monoclinic ordered Mg₀.₂Zn₀.₈Se₀.₆Te₀.₄ in Cm, monoclinic (under biaxial strain of +2% in the (001) plane) was studied in DFT-r2SCAN, where its cell volume per atom equals 26.3 Å3/atom. Within OFR2, orthorhombic ordered AgTe₀.₅S₀.₅ in Cmc2₁, orthorhombic is found to have a cell volume per atom of 24.0 Å3/atom.